According to transition-state theory on RPBE//r²SCAN+rVV10, the reaction AsHC(CH3)3* → AsH* + H* + CH2C(CH3)2(g) (β-hydride elimination; the group's β H atom goes to a surface Si atom that is two bonds from its site) at the two atoms of one dimer (Si-AsHC(CH3)3 and Si-H) on Si(001)-(2×1) with no spectator adsorbates around the reaction site (2.36 nm² slab cell) (remark: not checked against measurements; a bare dimer is flat rather than buckled in some state) has a log₁₀ of the first-order rate constant for barrier crossing at 400 °C, in s⁻¹ of 3.4, a log₁₀ of the first-order rate constant for barrier crossing at 600 °C, in s⁻¹ of 5.7, a log₁₀ of the first-order rate constant for barrier crossing at 800 °C, in s⁻¹ of 7.1 and a log₁₀ of the first-order rate constant for barrier crossing at 1000 °C, in s⁻¹ of 8.1.
At the transition-state theory on RPBE//r²SCAN+rVV10 level, the reaction O-H* + (O)2Zr(C5H5)(NMe2)* → (O)3Zr(C5H5)* + HNMe2 (later ligand exchange; following O-H* + ZrCp(NMe2)3 → O-Zr(C5H5)(NMe2)2* + HNMe2 and then O-H* + O-Zr(C5H5)(NMe2)2* → (O)2Zr(C5H5)(NMe2)* + HNMe2; the grafted Zr is bonded to two O of the surface) on amorphous SiO2 with 4.1 OH per nm² (1.45 nm² cell) (remark: r2SCAN+rVV10 missed its lab check on barriers; may be largely strain; one patch of a glass that a learned potential made) shows a log₁₀ of the first-order rate constant for barrier crossing at 100 °C, in s⁻¹ of 11.5, a log₁₀ of the first-order rate constant for barrier crossing at 200 °C, in s⁻¹ of 11.7, a log₁₀ of the first-order rate constant for barrier crossing at 300 °C, in s⁻¹ of 11.9 and a log₁₀ of the first-order rate constant for barrier crossing at 400 °C, in s⁻¹ of 12.0.
According to transition-state theory on RPBE//r²SCAN+rVV10, the reaction PH2* → PH* + H* (decomposition of an adsorbed fragment; the group's H moves to a surface Si atom that is two bonds from its site, and its P atom bonds to a surface Ge atom that is two bonds from its site) at the two atoms of one dimer (Si-PH2 and Si-H) on otherwise clean Si0.5Ge0.5(001)-2×1, strained to the lattice of Si (−2.0%) (2.36 nm² cell) (remark: r2SCAN+rVV10 missed its lab check on barriers; a state with two lone dangling bonds may have a lower, spin-polarized form; one random arrangement of the alloy; the reference surface relaxed to a lower form) has a log₁₀ of the first-order rate constant for barrier crossing at 400 °C, in s⁻¹ of 5.5, a log₁₀ of the first-order rate constant for barrier crossing at 600 °C, in s⁻¹ of 7.1, a log₁₀ of the first-order rate constant for barrier crossing at 800 °C, in s⁻¹ of 8.1 and a log₁₀ of the first-order rate constant for barrier crossing at 1000 °C, in s⁻¹ of 8.8.
According to transition-state theory on HSE06-D3(BJ)//r²SCAN+rVV10, the etch step (*Ge)2(*GeH)GeF + HF(g) + NH3(g) → (*Ge)2GeF2 + *GeH2 + NH3(g) (HF breaking the Ge-Ge dimer bond, with NH3 as the proton's relay) on H-Ge(100) surface (2×1, 1 H on each dimer atom) (periodic slab with a lateral area of 1.28 nm²) (remark: r2SCAN+rVV10 missed its lab check on barriers) has a log10 of the rate constant in s⁻¹ for passage from the adsorbed state through the TS at 25 °C of -1.3, a log10 of the rate constant in s⁻¹ for passage from the adsorbed state through the TS at 250 °C of 4.5 and a log10 of the rate constant in s⁻¹ for passage from the adsorbed state through the TS at 600 °C of 7.5.
At the transition-state theory on ωB97M-V//r²SCAN+rVV10 with a CCSD(T) cluster correction level, the reaction N-H* + N-SiCl3* → (N)2SiCl2* + HCl (later ligand exchange; following N-H* + SiCl4 → N-SiCl3* + HCl; the grafted Si is bonded to one NH of the surface) on β-Si3N4(0001), surface coverage 6.0 NH2 nm⁻² and 6.0 NH nm⁻² (1.50 nm² slab cell) (remark: r2SCAN+rVV10 missed its lab check on barriers) shows a log₁₀ of the first-order rate constant for barrier crossing at 100 °C, in s⁻¹ of -16.0, a log₁₀ of the first-order rate constant for barrier crossing at 200 °C, in s⁻¹ of -10.1, a log₁₀ of the first-order rate constant for barrier crossing at 300 °C, in s⁻¹ of -6.3 and a log₁₀ of the first-order rate constant for barrier crossing at 400 °C, in s⁻¹ of -3.6.